* Cd-doped GaAlAs2 (P-4m2, 1.4×10²¹ cm⁻³, 12.5% of Al sites substituted), ordered alloy, periodic array of neutral dopants, at the undoped r2SCAN lattice, no spin-orbit coupling: HSE06 on r²SCAN geometries (remark: not checked against measurements) E_V − E_F (undoped host with the same number of holes in jellium) 0.297 eV
* In-Ga-Zn oxide (amorphous, 2:3:1 metal atomic ratio), O atom (bonded to 3 In; 3.86 Å from the defect) at an O vacancy holding two H (charge 0; as two H on metals; the missing O was bonded to 1 In and 2 Ga; nearest metals Ga at 2.0 Å, In at 2.1 Å, Ga at 2.5 Å, In at 3.0 Å and Ga at 3.4 Å): r²SCAN (remark: such values missed their lab check; a learned potential made the glass) ¹⁷O quadrupolar coupling constant C_Q 4.88 MHz, quadrupolar asymmetry parameter η_Q 0.07
* wurtzite AlN (P63mc), Hf on Al's site next to Y on Al's site, in its lowest form at each charge: HSE (remark: not checked against measurements) relaxation volume of the defect with charge 0 22.2 Å³, formation energy sensitivity to equibiaxial tensile strain in the (001) plane for the defect with charge 0, ∂E_form/∂ε -484 meV/%, strain derivative of the defect formation energy for uniaxial stress along [100] (tensile strain positive), charge state 0, minimum over defect orientations -184 meV/%, highest slope of formation energy vs. tensile strain among defect orientations, uniaxial stress along [100], charge 0 -159 meV/%
* uncoated rutile-phase SnO2(110), ordered monolayer of the phosphonic acid C2H7O3P (R-PO(OH)2 → RPO3H* + H*, R = ethyl, H* on a surface anion), 3.11 molecules per nm², 2 per cell: rev-vdW-DF2 (remark: sensitive to the slab's thickness; a proton has passed between the heads, so the equation gives their average form) avg. no. of bonds to substrate 1.5 per molecule, average O–Sn bond length (molecule–surface) 2.10 angstrom
* beta-Ga2O3 (C2/m), Rh on Ga's site, charge +1, spin 1/2, on the Ga site with 6 O at a mean 2.00 Å, about Cs symmetry, nucleus: Ga with 4 O at 1.82 to 1.88 Å, 3.36 Å from the atom with the most spin, mean of 2 alike: DD-PBE0 on HSE06 geometries (remark: the sign means little, as η is near 1) e²qQ/h for ⁶⁹Ga 22.2 MHz
* InGaZnO4 (P2/m), pair made of substitutional W on the In site and F in an interstitial position (W_In–F_i), Ga and Zn ordered in rows, charge +1, spin 1/2, on the In site with 6 O at a mean 2.19 Å, about Cs symmetry, nucleus: F with 2 In at 2.19 Å, 3 O at 2.21 to 2.46 Å and 1 Ga at 2.33 Å, part of the defect, 3.52 Å from the atom with the most spin: DD-PBE0 on HSE06 geometries (remark: sensitive to the k-mesh) local spin population from Voronoi analysis -0.002 electrons
* monoclinic HfO2 (P2_1/c), pair made of substitutional Lu on the Hf site and substitutional Y on the Hf site (Lu_Hf–Y_Hf), charge -1, spin 1/2, about C1 symmetry, nucleus: Y with 7 O at 2.17 to 2.34 Å, part of the defect, 2.34 Å from the atom with the most spin: DD-PBE0 on HSE06 geometries (remark: this charge is never the stable one; the isotropic part lacks core polarization) ⁸⁹Y isotropic hyperfine coupling constant 3.90 MHz, ⁸⁹Y uniaxial hyperfine constant (A∥ − a_iso)/2 0.14 MHz
* In-Ga-Zn oxide (amorphous, 3:2:1 metal atomic ratio), O atom (bonded to 2 In and 2 Ga at 1.84 to 2.23 Å), defect-free, quenched sample 6: r²SCAN (remark: such values missed their lab check; a learned potential made the glass) ¹⁷O quadrupolar coupling constant C_Q 2.21 MHz, quadrupolar asymmetry parameter η_Q 0.73
* Al substituting for Cu at the coincidence interface of Al-terminated θ-CuAl2(001) with N-terminated WC-type TaN(0001), one antisite atom per 1.08 nm², matched at 3:15 surface cells, rotated by 15°, TaN strained by 0.1% and -3.7%: RPBE (remark: not checked against measurements; an idealized interface, with no sites tried inside the TaN) minimum segregation energy over all sites, relative to a substitutional site in bulk CuAl2 (negative if bound) -0.59 eV
* bixbyite In2O3, pair made of substitutional N on the O site and substitutional Ti on the In site (N_O–Ti_In), in its lowest form at each charge: HSE (remark: the supercell may bias an open shell's anisotropy; not checked against measurements) minimum dE_f/dε over defect orientations for biaxial tensile strain in the (001) plane, q = +3, E_F at the VBM -84 meV/%, maximum dE_f/dε over defect orientations for biaxial tensile strain in the (001) plane, q = +3, E_F at the VBM 25 meV/%, lowest slope of formation energy vs. tensile strain among defect orientations, uniaxial stress along [110], charge +3, Fermi level at the valence band maximum -34 meV/%, max. dE_f/dε over orientations (uniaxial stress ∥ [110], tensile ε > 0, q = +3, E_F = E_VBM) 21 meV/%
* otherwise H-covered Si(001)-2×1, band of the bend of SiH bonded to three Si (2 modes per cell) at the reacting site after the step H2O(g) → OH* + H* (at the two atoms of one dimer (bare Si and bare Ge)), 2.4 nm² cell: r²SCAN+rVV10 (remark: not checked against measurements; the product may have lower forms) infrared band strength per cell for out-of-plane polarisation 0.1 km/mol
* 3C-SiC (F-43m), substitutional Fe on the Si site (Fe_Si), 3C polytype, charge -1, spin 5/2, about Td symmetry: HSE net spin magnetization summed over all C sites 0.79 electrons, net spin magnetization summed over all Fe sites 3.95 electrons, net spin magnetization summed over all Si sites 0.26 electrons
* Cu_Ni substitution at the CSL Σ5 (210)[001] symmetric tilt boundary in CaF2-structured NiSi2, one solute atom per 1.30 nm²: GGA-PBEsol (remark: not checked against measurements; the fracture surfaces are metastable; the cut leaves faces that lie above the crystal's plain ones) change in ideal work of separation per segregant atom, Rice-Wang thermodynamic model, segregant at its most favourable site on either fracture surface (negative if embrittling) -0.59 eV
* bare β-Si3N4(0001), N atom (bonded to N, and to N and Si of the surface) of intact adsorbed N2O, coverage 0.67 per nm²: r²SCAN ΔSCF on r²SCAN+rVV10 geometries (remark: its lab check passed, but had no case like this; the surface is metastable, as it has a lower form; less sure, as electrons probably drifted into a level that the hole pulls down) N 1s core-level binding energy (CLBE, from the surface's pre-adsorption vacuum level, aligned to one measured peak) 407.29 eV, ΔE_B(N 1s) relative to the substrate line 4.65 eV, N 1s core-level shift from the substrate line (final-state part only) 0.01 eV
* hydroxylated α-Al2O3(0001) (15.3 bridging OH nm⁻²), reaction O-SiHCl2* + H2O → O-SiHCl(OH)* + HCl (co-reactant's ligand exchange; following O-H* + SiHCl3 → O-SiHCl2* + HCl; the grafted Si is bonded to one O of the surface), 1.37 nm² cell: RPBE//r²SCAN+rVV10 (remark: not checked against measurements) ΔE_ads of the pre-reaction complex (negative when bound) -0.24 eV, overall reaction energy ΔE (isolated reactants → isolated products) -0.05 eV, reaction energy from separated reactants to separated products at the most favorable site found -0.17 eV, net energy change for adsorption plus surface reaction, starting from separated reactants and excluding product desorption -0.01 eV, desorption energy of the gaseous byproduct -0.04 eV
* bare Ta(110), ordered monolayer of the carboxylic acid C7HF5O2 (R-COOH → RCOO* + ½ H2, R = pentafluorophenyl), 4.35 molecules per nm², 2 per cell: r²SCAN+rVV10 on rev-vdW-DF2 geometries (remark: not checked against measurements) work function Φ of the uncoated substrate 5.01 eV
* the reaction SiH2I2* → SiHI2* + H* on Si-terminated tetragonal MoSi2(112) precovered with 14.5 F per nm², 1.24 nm² cell: r²SCAN+rVV10//rev-vdW-DF2 (remark: the same calculation in rev-vdW-DF2 missed its lab check on clean surfaces' barriers; the layer has a lower arrangement that the search missed; the surface itself rearranges; the layer rearranges into a higher form than its reference, and a lower one may exist; may include a further rebuilding of the surface) E_a,app (from the gas-phase reactant) 0.78 eV
* COOH adsorbed on Ru(0001) precovered with 0.6 cymene per nm², 1.59 nm² cell, cymene: p-cymene: RPBE//rev-vdW-DF2 (remark: the same calculation in rev-vdW-DF2 missed its lab check on clean surfaces) reaction energy to form it from the gases H2O, CH4 and H2 1.83 eV
* alpha-quartz SiO2 (P3_221), pair made of substitutional Mg on the Si site and substitutional Zr on the Si site (Mg_Si–Zr_Si), charge -2: r²SCAN atoms-in-molecules (AIM) charge of one silicon atom 4.8 Å from the defect's center 3.22 e, atoms-in-molecules (AIM) charge of one oxygen atom 4.9 Å from the defect's center -1.62 e
* ordered Ga0.875Al0.125As (F-43m), substitutional I on the As site (I_As), an ordered alloy, on the 16e site with 1 Al + 3 Ga neighbours at a mean 2.45 Å: DD-RSH-CAM (remark: a further charge may be stable) most positive stable charge state 2 e, lowest value of q among the stable charge states 0.00 e
* the second intermediate in the aqueous cleavage of the Si-Ge bond of SiF3-Ge(GeH3)3 (a cluster model of SiGe) by HF2⁻, 3 further explicit waters, etchant at 1 mol/L, associative path; at this point: adduct: B3LYP-D4/C-PCM Si–Ge distance to the leaving group 2.474 angstrom
* amorphous In-Zn oxide (In:Zn = 1:5), O atom (bonded to 1 In and 3 Zn at 1.95 to 2.05 Å), defect-free, quenched sample 6: r²SCAN (remark: such values missed their lab check; a learned potential made the glass) ¹⁷O quadrupolar coupling constant C_Q -3.51 MHz, quadrupolar asymmetry parameter η_Q 0.50
* interstitial O near the interface of amorphous SiO2 on monolayer MoS2, 7.8 Å into the amorphous SiO2 from interface 2, bonded to 1 O + 1 Si at charge 0, bonded to 2 Si at charge -2: TASK (remark: one site in one model; the same calculation in HSE06 missed its lab check) trap level E_t(0/-2) measured from E_V of the MoS2 monolayer 0.81 eV
* NbC (Fm-3m), In on Nb's site: r²SCAN (remark: not checked against measurements) In impurity formation energy, referenced to bulk In and bulk Nb 4.91 eV
* trivalent germanium center back-bonded to three silicon atoms near the SiO2/Si0.75Ge0.25(001) interface (relaxed Si0.75Ge0.25), 0.5 Å into the Si0.75Ge0.25 from interface 2, total charge 0, reaction: Ge• + H2O → Ge-OH + H: LC-ωPBE (remark: one path at one site in one model; the released atom ends up bonded, not free; not checked against measurements) forward reaction barrier 2.07 eV
* cubic ZnSe, substitutional C on the Zn site (C_Zn), neutral, 1e20 defects/cm³, 300 K, relaxation-time approximation: PBEsol (partly with r²SCAN force constants) + T-matrix and Boltzmann transport (remark: the same calculation in r2SCAN missed its lab check; from a small supercell, whose images affect the defect strongly) ν at 50% cumulative κ_L 1.1 THz, phonon MFP Λ at κ_cum/κ_L = 50% 76 nm
* the reaction Ta(CH3)3Cl2* → Ta(CH2)(CH3)2Cl2* + H* on Si-terminated TaSi2(10-12) precovered with 13.8 H per nm², 1.53 nm² cell: optB88-vdW//rev-vdW-DF2 (remark: the same calculation in rev-vdW-DF2 missed its lab check on clean surfaces' barriers; the surface itself rearranges) intrinsic activation energy of the surface step, from the adsorbed reactant 1.94 eV, E_a,app (from the gas-phase reactant) 1.19 eV
* amorphous Ga-Zn oxide (Ga:Zn = 2:1), O atom (bonded to 2 Ga and 1 Zn; 2.58 Å from the defect) at an O vacancy holding two H (charge 0; as two H on metals; the missing O was bonded to 2 Ga and 1 Zn; nearest metals Ga at 1.7 Å, Zn at 1.8 Å, Ga at 2.1 Å, Ga at 3.0 Å and Ga at 3.3 Å): LAK on r²SCAN geometries (remark: such values missed their lab check; a learned potential made the glass) ¹⁷O quadrupolar coupling constant C_Q 5.12 MHz
* uncovered (111) face of iridium, Zr atom (bonded to 4 N, and to 2 Ir of the surface) of intact adsorbed Zr(NEtMe)4, coverage 0.63 per nm²: r²SCAN on r²SCAN+rVV10 geometries Bader charge on Zr in the ground state 2.27 e, q_Bader(Zr) with the core hole (hole charge included) 2.06 e, adsorbate's uptake of Bader electrons in response to core ionisation (overstates the charge transfer) 0.87
* α-Ge, pair made of a substitutional P impurity and a single vacancy (P_Ge–V_Ge), at the measured lattice, charge -2, spin 1/2, about Cs symmetry: r²SCAN on HSE06 geometries (remark: probably depends on the cell's size; sensitive to the k-mesh) net spin magnetization summed over all Ge sites 0.99 electrons, net spin magnetization summed over all P sites 0.01 electrons
* TaAl3 (I4/mmm), D022 structure, in compression along [100], other stresses relaxed: r²SCAN σ_true (compression positive) at compressive strain ε = 0.8% 1.81 GPa, σ_true (compression positive) at compressive strain ε = 2% 4.56 GPa, σ_true (compression positive) at compressive strain ε = 4% 9.21 GPa, σ_true (compression positive) at compressive strain ε = 6% 13.8 GPa, σ_true (compression positive) at compressive strain ε = 8% 17.8 GPa, σ_true (compression positive) at compressive strain ε = 10% 20.9 GPa
* amorphous Ga-Zn oxide (Ga:Zn = 1:1), O atom (bonded to 2 Ga and 1 Zn; 3.60 Å from the defect) at an O vacancy holding one H (charge +1; as H on metal; the missing O was bonded to 2 Ga and 1 Zn; nearest metals Ga at 1.6 Å, Ga at 2.0 Å, Zn at 2.5 Å, Zn at 3.1 Å and Zn at 3.3 Å): HSE06 on r²SCAN geometries (remark: such values missed their lab check; a learned potential made the glass) ¹⁷O quadrupolar coupling constant C_Q 4.96 MHz